Calculated properties

1. RbNiSe2 (I-4m2): HSE06 hybrid DFT density of states within about 0.2 eV of the Fermi energy 0.478 states/eV per atom, average band velocity magnitude at EF 4.107 10⁵ m/s, shear modulus (VRH average) 18.74 GPa, E_VRH 47.09 GPa, second-order elastic constant C11 93.24 GPa, second-order elastic constant C12 16.88 GPa
2. tetragonal Au5SiP (P4/mmm): HSE06 hybrid DFT density of states within about 0.2 eV of the Fermi energy 0.234 states/eV per atom
3. orthorhombic K2AuBr2Cl2 (Cmmm), -1.5% biaxial strain in the (001) plane, other dimensions held: GGA-PBEsol density of states within about 0.2 eV of the Fermi energy 0.394 states/eV per atom, strain energy 1.476 meV atom⁻¹, average in-plane stress (σxx + σyy)/2 (tensile > 0) -0.590 GPa
4. tetragonal LiZn2GaPb (I-4m2), on the lattice of LiZn2GaAl: GGA-PBEsol density of states within about 0.2 eV of the Fermi energy 0.181 states/eV per atom
5. tetragonal ZrHfAg (P4/nmm), on the lattice of ZrTaAg: HISS+SOC density of states within about 0.2 eV of the Fermi energy 0.894 states/eV per atom
6. cubic Au7Rh (Fm-3m): DFT-LDA density of states within about 0.2 eV of the Fermi energy 0.564 states/eV per atom
7. PtNbSe4 (P2/m): rVV10 density of states within about 0.2 eV of the Fermi energy 0.620 states/eV per atom, shear modulus (VRH average) 15.02 GPa, E_VRH 40.06 GPa, Voigt-Reuss-Hill Poisson ratio ν_VRH 0.334
8. NbVMn2 (Fm-3m): r2SCAN meta-GGA (remark: doubtful: a missing or small moment may come from starting with too little spin, or none) density of states within about 0.2 eV of the Fermi energy 0.344 states/eV per atom, average band velocity magnitude at EF 3.881 10⁵ m/s, shear modulus (VRH average) 113.7 GPa, E_VRH 294.9 GPa, second-order elastic constant C11 483.1 GPa, second-order elastic constant C12 121.4 GPa